FeCo3Pd2 in P-3m1, no. 164; r2SCAN; bulk modulus 187 GPa
CoAgCu4 in P4mm, no. 99, V(Co) (q = 0), 54-atom supercell, elemental reference states; PET-OMat-S (machine-learned potential); defect formation enthalpy ΔH_f 0.79 eV
CaMgSc2Zn4 in R-3m, (10-10) surface, 5.4 Å film; PBEsol; surface formation energy 1.04 J m-2
Sr3CuSn3 in P-1, no. 2; r2SCAN; a 4.866 Å; length of lattice vector b 6.363 Å; lattice constant c 15.08 Å
La2NBi in P4/nmm, no. 129, (1 0 0) surface, film 4.8 angstroms in thickness; BEEF-vdW; calculated direct gap E_g,dir 0.567 eV
Cr3Fe3GeAs2 in P-62m, (10-10) surface, 20.4 Å film; HSE06; DOS near E_F (about ±0.2 eV) 0.184 states/eV per atom; spin polarisation in the vicinity of the Fermi level 10.33 %; largest on-site spin moment 3.490 μ_B
MgFe6P4 in P-6m2, no. 187, As(P) (6-fold site), 1-in-12 replacement; MS2; DOS near E_F (about ±0.4 eV) 0.648 states/eV per atom
ordered In0.5Ga0.25Al0.25Te in C2, no. 5, (1 0 0) surface, film 10.5 angstroms in thickness; r2SCAN (remark: doubtful: the cells may differ in a second way, such as a distortion that only some of them made, so their differences needn't come from the stated change); EA 4.86 eV
SrGaSi in P-6m2, no. 187, (11-20) surface, film 16.6 angstroms in thickness; PBEsol; DOS near E_F (about ±0.2 eV) 0.372 states/eV per atom
Ti4Co5Ag in P4/mmm, no. 123, (1 1 0) surface, film 8.4 angstroms in thickness; HSE06 (remark: doubtful: it includes the strain energy of another functional's geometry); surface formation energy 1.92 J m-2
La2ZnCrO6 in R-3, no. 148, (11-20) surface, film 5.5 angstroms in thickness; HSEsol (remark: doubtful: the result may have an error that comes from the set-up or the analysis); largest on-site spin moment 1.685 μ_B
PdF5 in C2/c, no. 15, F(i) (q = 0), 36-atom host supercell, Pd-rich regime; rVV10; defect formation enthalpy ΔH_f 1.90 eV